Computed values

| crystal | symmetry | functional | density of states within about 0.4 eV of the Fermi energy [states/eV per atom] |
|---|---|---|---|
| monoclinic Al₆Cu₂RuW | C2, #5 | DFT-r2SCAN | 0.441 |